1. SnSi4C5 (Cm): PBE enthalpy of formation -0.01 eV/atom
2. Pt2S3Se (P3m1): PBE+D3(BJ) enthalpy of formation -0.44 eV/atom
3. Mg2AsCl (P3m1, no. 156): PBE enthalpy of formation -1.03 eV/atom
4. SrEr2NiO5 (P4/mbm, no. 127): PBE+U enthalpy of formation -3.06 eV/atom
5. m-zirconium(IV) oxide: PBE enthalpy of formation -3.44 eV/atom; vs lab value: formation enthalpy = -1080 kJ/mol (monoclinic, 298 K)
6. KNaMnF5 (C2/m, no. 12): PBE+U enthalpy of formation -2.94 eV/atom
7. TaAs (Fm-3m): SCAN (remark: doubtful: it includes the strain energy of another functional's geometry) enthalpy of formation 0.05 eV/atom
8. CdZn4O5 (Cm, no. 8): vdW-DF (remark: doubtful: it includes the strain energy of another functional's geometry) enthalpy of formation -1.49 eV/atom